When the (10-11) surface of Mn3Ga4 [R-3m] (7.1 Å film) is calculated with r2SCAN+rVV10, the work function is 4.22 eV.
We ran HISS on a (10-10) thin film of WTi2O6 (thickness ≈ 13 Å, indices referred to the ordered cell, V substituted for the outermost Ti) (remark: doubtful: this k-mesh is coarse for a metal) and found that its work function is 3.72 eV.
We ran optB88-vdW on a (100) thin film of hafnium digermanide (≈8 Å thick, Ge → Si substitution at the outermost Ge sites) and found that its work function is 4.73 eV.
We ran HSE12 on the (10-10) surface of Ta2RuN3 [P-62m] (8.9 Å film) and found that its work function is 4.54 eV.
We ran SOGGA on the (100) facet of La2SnO [#129] (film 9.4 angstroms in thickness) and found that its work function is 2.63 eV.
When the (101) surface of Ti3Ir2Pt [P4/mmm] (11.1 Å film) is calculated with GGA-PBEsol, the work function is 4.27 eV.
We ran TM on the (001) facet of Pd2AsSe [#14] (film 5.7 angstroms in thickness) and found that its work function is 4.92 eV.
When the (100) facet of GaAlAs2 [#44] (film 9.3 angstroms in thickness) is calculated with GGA-PBEsol, the work function is 4.81 eV.
When the (001) surface of IrCo [I41/amd] (5.6 Å film) is calculated with r²SCAN (remark: doubtful), the work function is 5.20 eV.
When a (11-20) film of LaTaSi3 (about 9 Å thick (on the ordered crystal's own axes)) is calculated with HSE, the work function is 4.35 eV.
We ran r²SCAN on the (110) facet of Mg4NbRh5 [#123] (film 8.8 angstroms in thickness) and found that its work function is 4.36 eV.
When the (010) facet of Y3RhPd2InSn2 [#38] (film 6.6 angstroms in thickness) is calculated with HSE (remark: doubtful), the work function is 3.43 eV.
When the (11-20) surface of In5P4As [R-3m] (5.8 Å film) is calculated with GGA-PBEsol, the work function is 4.66 eV.
We ran GGA-PBEsol on the (110) facet of Ti3MoGa2 [#123] (film 6.8 angstroms in thickness) and found that its work function is 4.51 eV.
We ran rev-vdW-DF2 on the (110) facet of BaPdP [#109] (film 12.4 angstroms in thickness) and found that its work function is 3.19 eV.
We ran GGA-PBEsol on the (101) surface of AuCu4 [I4/mmm] (10.7 Å film) and found that its work function is 4.72 eV.